DFT results

CH2CH2OH adsorbed on Mo(110) precovered with 1.7 C6H6 per nm², 1.75 nm² cell
functional: optB88-vdW//rev-vdW-DF2
remark: the same calculation in rev-vdW-DF2 missed its lab check on clean surfaces; the clean surface was searched harder than the layer; the clean surface's cell may differ in width
shift in adsorption energy vs. the clean surface (positive if weaker): 0.18 eV

CH<sub>2</sub>CCHC on O-precovered Ir(111) (3.9 O/nm²), 1.03 nm² cell
functional: r2SCAN+rVV10//rev-vdW-DF2
remark: the same calculation in rev-vdW-DF2 missed its lab check on clean surfaces
shift in adsorption energy vs. the clean surface (positive if weaker): 0.36 eV

adsorbed (CH3)2NNH2 on Ru(0001) (cyclopentadienyl precoverage 1.9 nm⁻²), 1.59 nm² cell
functional: RPBE//rev-vdW-DF2
remark: the same calculation in rev-vdW-DF2 missed its lab check on clean surfaces; the clean surface's cell may differ in width
shift in adsorption energy vs. the clean surface (positive if weaker): 0.72 eV

Al(CH<sub>3</sub>)<sub>3</sub>/Rh(111) with 1.9 acac nm⁻² preadsorbed, 1.57 nm² cell, acac: acetylacetonate
functional: rev-vdW-DF2
remark: this method missed its lab check on clean surfaces; an adsorbed state may be short-lived; the clean surface's cell may differ in width
shift in adsorption energy vs. the clean surface (positive if weaker): 0.28 eV